At the ωB97M-V//ωB97X-D3(BJ) level, gaseous Mo(EtCp)H2 (name: (ethylcyclopentadienyl)dihydridomolybdenum) (remark: a ground state's spin is unsure) shows a change in the anion's energy on relaxing from the neutral's geometry of -0.27 eV.
According to ωB97M-V//ωB97X-D3(BJ), gaseous TiH2 (name: titanium dihydride) (remark: a ground state's spin is unsure; spin-contaminated) has a change in the anion's energy on relaxing from the neutral's geometry of -0.06 eV.
According to ωB97M-V//ωB97X-D3(BJ), gaseous hfac (name: the neutral radical of the hexafluoroacetylacetonato ligand) has a change in the anion's energy on relaxing from the neutral's geometry of -0.33 eV.
According to ωB97M-V//ωB97X-D3(BJ), gaseous TiCl3(StBu) (name: (tert-butanethiolato)trichlorotitanium) has a change in the anion's energy on relaxing from the neutral's geometry of -0.45 eV.
According to ωB97M-V//ωB97X-D3(BJ), gaseous CoBr2 (name: cobalt dibromide) has a change in the anion's energy on relaxing from the neutral's geometry of -0.05 eV.
According to ωB97M-V//ωB97X-D3(BJ), gaseous GaBr3(C2H4) (name: tribromo(ethylene)gallium) (remark: an electronic state is unsure) has a change in the anion's energy on relaxing from the neutral's geometry of -1.76 eV.
At the ωB97M-V//ωB97X-D3(BJ) level, gaseous RuCpCl (name: chloro(cyclopentadienyl)ruthenium) (remark: a ground state's spin is unsure) shows a change in the anion's energy on relaxing from the neutral's geometry of -0.27 eV.
According to ωB97M-V//ωB97X-D3(BJ), gaseous RhCl4 (name: rhodium tetrachloride) has a change in the anion's energy on relaxing from the neutral's geometry of -0.62 eV.